When P_Zn in ordered Mg0.5Zn0.5O (space group Pmc21) (an ordered alloy) is calculated with DD-RSH-CAM (remark: this charge state isn't settled), the d_min(P–O), q = +3 is 1.54 Å, the phosphorus displacement from the lattice site in the +3 charge state is 0.05 Å, the d_min(P–O), q = +2 is 1.54 Å, the phosphorus displacement from the lattice site in the +2 charge state is 0.07 Å, the d_min(P–O), q = +1 is 1.62 Å and the phosphorus displacement from the lattice site in the +1 charge state is 0.13 Å.